Calculated properties

Compound; Space group; System; Method; Work function [eV]
orthorhombic Fe3B; Pnma; (121) surface; DFT-r2SCAN; 4.53
RbHfSe2; P-3m1; (10-12) surface; r²SCAN+rVV10; 2.25
Fe5B2; Cmmm; (061) surface; DFT-r2SCAN; 4.81
Sc3SiS2 (105) surface; Immm, orthorhombic; -; DFT-r2SCAN; 3.24
Heusler Fe2TiSn (210) surface; Fm-3m, cubic; -; DFT-r2SCAN; 3.55
Ca2Pd2In (101) surface; C2/c, monoclinic; -; DFT-r2SCAN; 3.44
Tb2Co2In (061) surface; Cmmm, orthorhombic; -; DFT-r2SCAN; 3.53
Ti3C2N (103) surface; Immm, orthorhombic; -; DFT-r2SCAN; 3.69
La2GdSi2 (301) surface; P4/mbm, tetragonal; -; DFT-r2SCAN; 2.95
Pm4HgS2 (130) surface; Cmcm, orthorhombic; -; r²SCAN+rVV10; 3.05
PdIrO4; P2/m; (10-2) surface; DFT-r2SCAN; 6.22
Ti3Nb2C4 (201) surface; C2/m, monoclinic; -; DFT-r2SCAN; 3.59